Computed values

We ran r²SCAN on one impact of a neutral 15 eV Ar atom on unpassivated a-Al2O3 (normal incidence, aimed 0.1 Å from the highest Al atom, along a line passing 0.10 Å from Al 0.5 Å below the top and 1.69 Å from O at the top, slab at 0 K) (remark: not checked against measurements; one trajectory, not a mean; a learned potential made the glass) and found that its lasting change in total energy on going from the undisturbed target and free incident particle to the relaxed target plus any departed particles at rest is 0.46 eV. We ran PBEsol on r2SCAN geometries on one impact of a neutral 75 eV Ar atom on Br-terminated Si(100)-(2×1) (one Br per dimer atom) (polar angle 0°, aim 0.1 Å from highest Si, trajectory clearing Br at 2.1 Å above the top by 0.77 Å and Si at the top by 0.10 Å, T_slab = 0 K) (remark: not checked against measurements; not converged with the k-mesh; a longer run might end differently; one trajectory, not a mean) and found that its lasting change in total energy on going from the undisturbed target and free incident particle to the relaxed target plus any departed particles at rest is 13.41 eV.